First-principles data

- Cs2RbGaOS2 [P2_1/c, #14]: DD-r2SCANH with spin-orbit coupling excess of the smallest direct bandgap over the fundamental bandgap at the DD-r2SCANH level 0.11 eV
- Cs2HgCl4 [P21212]: DD-r2SCANH with spin-orbit coupling excess of the smallest direct bandgap over the fundamental bandgap at the DD-r2SCANH level 0.24 eV
- PtGeS [Pca2_1, #29]: DD-r2SCANH with spin-orbit coupling excess of the smallest direct bandgap over the fundamental bandgap at the DD-r2SCANH level 0.53 eV
- YAuO2 [R-3m, #166]: DD-r2SCANH with spin-orbit coupling excess of the smallest direct bandgap over the fundamental bandgap at the DD-r2SCANH level 0.00 eV
- α-copper gallium oxide: DD-r2SCANH with spin-orbit coupling excess of the smallest direct bandgap over the fundamental bandgap at the DD-r2SCANH level 1.30 eV
- NaCaMgAlS4 [Pc, #7]: DD-r2SCANH excess of the smallest direct bandgap over the fundamental bandgap at the DD-r2SCANH level 0.00 eV
- Zn2TiGeN4 [Pc]: DD-r2SCANH with spin-orbit coupling excess of the smallest direct bandgap over the fundamental bandgap at the DD-r2SCANH level 0.03 eV
- KTe2O6 [R-3m]: DD-r2SCANH with spin-orbit coupling excess of the smallest direct bandgap over the fundamental bandgap at the DD-r2SCANH level 0.00 eV